r²SCAN+U run on Mn2 O5 V1 (C2/c, #15) finished: shear modulus = 55.0 GPa, Young's modulus E = 142 GPa, Poisson's ratio = 0.29, density ρ = 4.06 g/cm³, K = 109 GPa, universal anisotropy index A^U = 0.25
DFT-r2SCAN run on Ba8 Pd3 Rh1 (C222, #21) finished: C11 = 25.1 GPa, C12 = 8.9 GPa, C13 = 10.7 GPa, C22 = 21.3 GPa, C23 = 9.3 GPa, C33 = 31.7 GPa
DFT-r2SCAN run on HoHSe (P-6m2) (remark: 4f levels left out) finished: band gap pressure coefficient = -1.0 meV/GPa, theoretical band gap volume deformation potential = 0.09 eV, theoretical volume deformation potential of the minimum direct band gap = 0.47 eV, K = 91.8 GPa
DFT-r2SCAN run on Bi2 Nb3 Ti3 (R32, #155) finished: shear modulus = 35.7 GPa, Young's modulus E = 98.5 GPa, Poisson's ratio = 0.38, density ρ = 9.24 g/cm³, K = 136 GPa, universal anisotropy index A^U = 1.3